Simulation summary

With PBE0-D3(BJ)/SMD//B3LYP-D4, we obtain for the aqueous cleavage of the Si-Cl bond of Si(SiH3)3-Cl (a cluster model of silicon after a halogen's etch) by water (helped by F⁻) (adduct-free direct pathway, 1 M etchant, 3 added explicit waters) (remark: this method missed its lab check; another of the molecules may react from a side branch more easily; rough, as its top isn't a saddle) a free energy of activation ΔG_act (25 °C, max. rise from reactants or any prior minimum) of 42.7 kJ mol⁻¹ and a log10 k (Eyring, per bond, k in s⁻¹, 25 °C, 1 M etchant) of 5.3.
Calculations on the aqueous cleavage of the B-O bond of B(OH)2-OSi(OH)3 (a cluster model of borosilicate glass) by HF (4 further explicit waters, etchant at 1 mol/L, an alternative to the lowest path found, associative path) with ωB97M-V/SMD//B3LYP-D4 (remark: this method missed its lab check) yield a free energy of activation ΔG_act (25 °C, max. rise from reactants or any prior minimum) of 49.6 kJ mol⁻¹.
Calculations on the cleavage of the In–O bond by aqueous HF2⁻ in the In(OH)F(H2O)-OIn(OH)2(H2O) cluster model of In2O3 (pathway with the entering group first bound to the metal, at 1 M etchant with 3 more explicit waters) with ωB97M-V/C-PCM//B3LYP-D4 (remark: this method missed its lab check; the metal has fewer neighbors than in many solids, so may react far more easily than its film; the metal may hold too few waters; ωB97M-V's barriers on metals are below measured ones; forms with a further bridge, which can be much lower, were left out) yield a free energy of activation ΔG_act (25 °C, max. rise from reactants or any prior minimum) of 48.7 kJ mol⁻¹ and a log10 k (Eyring, per bond, k in s⁻¹, 25 °C, 1 M etchant) of 4.3.
Calculations on aqueous-phase scission of the silicon–oxygen bond in Si(OSiH3)2(OCH3)-OSiH3 (a molecular model for SiO2) by H3PO4 (3 additional explicit H₂O, etchant at 1 mol L⁻¹, associative reaction path) with PBE0-D3(BJ)/SMD//B3LYP-D4 (remark: this method missed its lab check; a lower path may exist) yield a free energy of activation ΔG_act (25 °C, max. rise from reactants or any prior minimum) of 75.5 kJ mol⁻¹ and a log10 k (Eyring, per bond, k in s⁻¹, 25 °C, 1 M etchant) of -0.4.
Calculations on Ge(SiH3)(OH)2–SiH3 + H2O (aqueous Ge–Si cleavage, SiGe cluster model) (in neat water with 6 additional explicit waters, direct route without adduct formation) with ωB97M-V/C-PCM//B3LYP-D4 (remark: this method missed its lab check; ωB97M-V's barriers for Ge and SiGe are far above those from measured etch rates) yield a free energy of activation ΔG_act (25 °C, max. rise from reactants or any prior minimum) of 157.2 kJ mol⁻¹ and a log10 of the per-bond transition state theory rate in s⁻¹ at 25 °C in pure H2O of -14.7.
With ωB97M-V/C-PCM//B3LYP-D4, we obtain for the aqueous cleavage of the Si-N bond of Si(CH3)2(NH2)-NHSiH3 (a cluster model of SiCN) by HF with H3PO4 (3 further explicit waters, etchant at 1 mol/L, its parts already together, associative path) (remark: this method missed its lab check; ωB97M-V's Si-N barriers are far below those from measured etch rates) a free energy of activation ΔG_act (25 °C, max. rise from reactants or any prior minimum) of 31.4 kJ mol⁻¹ and a decadic logarithm of the Eyring–Polanyi rate per bond in s⁻¹ at 25 °C with the pre-formed etchant complex at 1 mol dm⁻³ of 7.3.
Calculations on the NH3-promoted aqueous hydrolysis of the Si-Si bond of Si(SiH3)2(OH)-SiH3 (Si cluster model) (adduct-free direct pathway, 1 M etchant, 3 added explicit waters) with LC-ωPBE-D3(BJ)/SMD//B3LYP-D4 (remark: this method missed its lab check) yield a free energy of activation ΔG_act (25 °C, max. rise from reactants or any prior minimum) of 68.7 kJ mol⁻¹ and a log10 k (Eyring, per bond, k in s⁻¹, 25 °C, 1 M etchant) of 0.8.
Calculations on the cleavage of the Si–O bond by aqueous H2PO4⁻ in the Si(OSiH3)(OH)2-OH cluster model of SiO2 (3 additional explicit H₂O, etchant at 1 mol L⁻¹, associative reaction path) with PBE0-D3(BJ)/SMD//B3LYP-D4 (remark: this method missed its lab check) yield a free energy of activation ΔG_act (25 °C, max. rise from reactants or any prior minimum) of 49.7 kJ mol⁻¹ and a log10 k (Eyring, per bond, k in s⁻¹, 25 °C, 1 M etchant) of 4.1.